r²SCAN-D4//ωB97X-D3(BJ) run on gas-phase dissociative ionization e⁻ + Si(OH)2(OEt)2 → Si(OH)(OEt)2⁺ + OH + 2 e⁻ (remark: not checked against measurements) finished: 0 K thermochemical threshold energy = 11.79 eV
r²SCAN+rVV10 run on single Mn atom on freestanding graphene containing a V6 pore (one missing hexagon), where it lands, in a periodic sheet of 66 atoms finished: work function of the atom-bearing side = 4.53 eV
r2SCAN run on Mg3Cd (P63/mmc), r2SCAN structure finished: areal ballistic conductance for transport normal to the (0001) plane = 0.480 ×10¹⁵ S/m², areal ballistic conductance for transport normal to the (10-10) plane = 0.523 ×10¹⁵ S/m², areal ballistic conductance for transport normal to the (11-20) plane = 0.540 ×10¹⁵ S/m², areal ballistic conductance for transport normal to the (10-11) plane = 0.528 ×10¹⁵ S/m²
rev-vdW-DF2 run on reaction Ni(acac)* → Ni* + acac* on Si-terminated NiSi2(111), acac: acetylacetonate (remark: the barrier may be far too high, as the path may not begin at the reactant's lowest pose; an earlier saddle may be higher) finished: transition-state Ni–O bond length for the bond being broken = 2.89 Å, TS imaginary mode frequency with a frozen slab (absolute value) = 41 cm⁻¹, transition-state net Bader charge of the adsorbate = -1.11 e, zero-point energy contribution to the forward activation barrier = -0.01 eV
B3LYP-D4/C-PCM run on the aqueous cleavage of the Si-O bond of Si(OH)3-OSiH3 (a cluster model of SiO2) by HF with HCl, 3 further explicit waters, etchant at 1 mol/L, its parts already together, associative path (remark: this method missed its lab check) finished: G(top) − G(bottom) at 25 °C for the two points that set the ωB97M-V barrier = 62.4 kJ mol⁻¹
PBEsol (partly with r²SCAN force constants) + T-matrix and Boltzmann transport run on cubic BP, Ta atom occupying a B lattice site, neutral, 2 unpaired electrons, 1e20 defects/cm³ (remark: the same calculation in r2SCAN missed its lab check; leaves out scattering by the defect's spin or reorientation; from a small supercell, whose images affect the defect strongly) finished: defect contribution to the mean phonon scattering rate at 1.5 THz = 4.3 ns⁻¹, defect contribution to the mean phonon scattering rate at 2 THz = 220 ns⁻¹, defect contribution to the mean phonon scattering rate at 3 THz = 40 ns⁻¹, defect contribution to the mean phonon scattering rate at 4 THz = 35 ns⁻¹, defect contribution to the mean phonon scattering rate at 6 THz = 210 ns⁻¹, defect contribution to the mean phonon scattering rate at 8 THz = 170 ns⁻¹
r²SCAN on r²SCAN+rVV10 geometries run on adsorbate-free Co(0001), Al atom (in CH3Al; bonded to C, and to 3 Co of the surface) of reacted AlMe3 (split into CH3Al (on Co) and 2 × CH3 (on Co)), coverage 1.19 per nm² (remark: other products may be lower) finished: Q_Bader of Al (ground state) = 1.73 e, atoms-in-molecules (AIM) charge on Al with the core vacancy present and its charge counted = 0.65 e, change in adsorbate Bader electron population from the ground state to the core-hole state (overestimates electron transfer) = 1.92
rev-vdW-DF2 run on elementary step CH3NH* + * → CH3* + NH* on Ni(111) finished: transition-state C–N bond length for the bond being broken = 1.92 Å, TS imaginary mode frequency with a frozen slab (absolute value) = 497 cm⁻¹, transition-state net Bader charge of the adsorbate = -0.46 e, zero-point energy contribution to the forward activation barrier = -0.11 eV
PBEsol on HSE06 geometries run on c-Si, substitutional Au impurity paired with H in an interstitial position, charge 0, spin 1, about Cs symmetry, nucleus: Si with 3 Si at 2.33 to 2.35 Å and 1 Au at 2.36 Å, 2.36 Å from the atom with the most spin (remark: the ground state is unsure; the isotropic part lacks core polarization) finished: isotropic part of the ²⁹Si hyperfine tensor = -9.33 MHz, anisotropic ²⁹Si hyperfine constant b (A∥ = a + 2b) = -4.60 MHz
transition-state theory on rev-vdW-DF2//r²SCAN+rVV10 (no better than guessing on published processes) run on bare C54-TiSi2(001) surface relative to amorphous SiO2 (OH density 4.1 nm⁻²), initial uptake of dicarbonyl(methylcyclopentadienyl)(nitrosyl)molybdenum with no inhibitor, precursor at 10 Pa (remark: this method missed its lab check on sticking probabilities; first steps on ideal surfaces, not a film's selectivity; one patch of a glass that a learned potential made; the slab has a lower form; this approach missed its lab check on selectivity; uptake on TiSi2(001) may be too high) finished: base-10 logarithm of the TiSi2(001)-to-SiO2 uptake rate ratio at 150 °C = 15.3, base-10 logarithm of the TiSi2(001)-to-SiO2 uptake rate ratio at 250 °C = 13.4, base-10 logarithm of the TiSi2(001)-to-SiO2 uptake rate ratio at 350 °C = 12.0
CCSD(T)//PBE0-D3(BJ) run on gas-phase reaction AsH2(tBu) + HF → AsH(tBu)F + H2 (remark: not checked against measurements; the barrier from the reactants' complex may be much higher) finished: H_TS − ΣH(separated reactants) at 298 K, one step = 218.8 kJ mol⁻¹
B2GP-PLYP-D3(BJ)//ωB97X-D3(BJ) run on gaseous GeMe2F, name: fluorodimethylgermanium (remark: not checked against measurements) finished: ionisation energy (vertical) = 8.14 eV, IE_ad = 7.00 eV, EA_v = 0.99 eV, adiabatic electron affinity (AEA) = 1.70 eV, anion vertical electron detachment energy (VEDE) = 2.22 eV
B2GP-PLYP-D3(BJ)//ωB97X-D3(BJ) run on gaseous CHI3, name: triiodomethane (remark: not checked against measurements) finished: adiabatic IE with rearrangement upon ionization = 8.98 eV, EA_v = 0.94 eV, adiabatic electron affinity (AEA) = 1.50 eV, anion vertical electron detachment energy (VEDE) = 2.38 eV
PBEsol run on W2N (I41/amd), random substitution of nitrogen by chlorine, 3.1 per 100 lattice sites, or 9% of the N sites (remark: a cell changed shape, which a film might not allow) finished: volumetric mass density = 17.3 g/cm^3, volume change relative to the perfect crystal with the same number of lattice sites (uncertainty at least 0.5 percentage points) = 3.2 %
B2GP-PLYP-D3(BJ)//ωB97X-D3(BJ) run on gas-phase GeOF fragmenting into GeF and atomic oxygen (remark: not checked against measurements) finished: energy required to break the bond at T = 0 K = 3.82 eV
rev-vdW-DF2 with HSE06 band edges run on rutile GeO2, Cl in an interstitial position, with the pure elements as reservoirs (remark: a lower state may be missing; not checked against measurements) finished: formation energy (E_F = E_g/2) = 7.74 eV, q minimizing the formation energy E_f(q) at E_F = E_g/2 above the VBM = 1 e
r2SCAN run on Co interstitial in a-Al2O3, charge 0, mean over cells' lowest sites (remark: a learned potential made the glass) finished: Q_B(Co) = 0.07 e, M_tot = 1.5 μ_B
PBEsol ΔSCF on r²SCAN geometries run on amorphous HfO2 layer between (001)-oriented TiN electrodes with an additional 5.2 oxygen atoms per square nanometre, Hf atom (bonded to 7 O at 2.09 to 2.23 Å and 1 N at 2.66 Å; 2.6 Å into the amorphous HfO2 from the electrode's outer plane) in a stack (remark: atoms' shifts narrowly missed their lab check; one small model of the interface; the stack has a lower, rebuilt form; the oxide's binding energies are probably too high) finished: Hf 4f XPS binding energy difference (solid vs. Fermi level minus gas-phase HfF4 vs. vacuum level) = -8.90 eV
TASK on r²SCAN geometries run on As-doped 3C-SiC (F-43m) with 3.7% of the C sites substituted (1.8×10²¹ cm⁻³), periodic array of neutral dopants, at the undoped r2SCAN lattice, no spin-orbit coupling (remark: not checked against measurements) finished: E_F − E_C (undoped host with the same number of electrons in jellium) = 0.766 eV
HSE06 ΔSCF on r²SCAN+rVV10 geometries run on α-cristobalite SiO2(101) with 4.9 Q³ silanols/nm², W atom (in C8H19N2OW; bonded to 2 N and O, and to O of the surface) of the adsorbed product of the step O-W(NtBu)2(NMe2)* + H2O → O-W(NtBu)2(OH)* + HNMe2 (earlier: W(NtBu)2(NMe2)2 binds at O-H and loses NMe2 as HNMe2), coverage 0.61 per nm² (remark: not checked against measurements; the product may have lower forms; less sure for a transition metal in a compound) finished: core-level W 4f7/2 binding-energy shift (relative to W bonded to 4 N in gaseous W(NtBu)2(NMe2)2) = 1.23 eV
LDA run on P42/nmc-phase Hf0.5Zr0.5O2 with 6.25% Y cation substitution, charge-compensated by vacancies on 1.56% of O sites, plus uncompensated vacancies on another 3.12% of O sites, stress-free, one quasi-random Hf15Zr15Y2O61 cell (remark: the same calculation in r2SCAN+rVV10 missed its lab check) finished: mean static dielectric constant at fixed strain = 37.2, ε_min^S (static, smallest principal value) = 23.3, intermediate principal clamped static permittivity ε^S = 41.1, highest principal static k value at fixed strain = 47.2
LAK on r²SCAN geometries run on amorphous In-Ga oxide (In:Ga = 1:1), O atom (bonded to 2 In and 2 Ga; 3.72 Å from the defect) at interstitial H (charge +1; as a hydroxyl; nearest metals Ga at 2.4 Å, In at 2.6 Å, Ga at 2.9 Å, In at 3.0 Å and In at 3.2 Å) (remark: such values missed their lab check; a learned potential made the glass; the sign means little, as η is near 1) finished: nuclear quadrupole coupling constant C_Q of ¹⁷O = -2.63 MHz
r²SCAN+rVV10 run on antipolar Pbca-Hf0.5Zr0.5O2 with 12.5% of the host cations replaced by erbium and 3.12% of the oxygen sites left vacant to compensate, stress-free, one quasi-random Hf14Zr14Er4O62 cell finished: Q_Bader(Er), mean = 2.21 e, Q_Bader(Hf), mean = 2.72 e, Q_Bader(Zr), mean = 2.68 e, Q_Bader(O), mean = -1.36 e
optB88-vdW//r²SCAN+rVV10 run on amorphous HfO2 with 6.7 OH per nm², reaction HfCp2Cl2 → HfC10H10Cl* + Cl* (HfCp2Cl2 = dichlorobis(cyclopentadienyl)hafnium), 1.19 nm² cell (remark: not checked against measurements; one patch of a glass that a learned potential made) finished: energy of the adsorbed products relative to the separated reactants = -1.41 eV